Computed values

Compound, Symmetry, Theory, σ/τ in the direction of maximum conductivity at zero doping and T = 600 K [×10¹⁸ per Ω m s], σ/τ in the direction of maximum conductivity at zero doping and T = 900 K [×10¹⁸ per Ω m s], Undoped conductivity-to-relaxation-time ratio in the second most conductive principal direction at 600 K [×10¹⁸ per Ω m s], Undoped conductivity-to-relaxation-time ratio in the second most conductive principal direction at 900 K [×10¹⁸ per Ω m s], "σ_3/τ (undoped, 600 K) [×10¹⁸ per Ω m s]", "σ_3/τ (undoped, 900 K) [×10¹⁸ per Ω m s]"
In2Te3, Cc, HSE06+SOC, 0.00014, 0.0070, 0.00011, 0.0058, 9.3e-05, 0.0052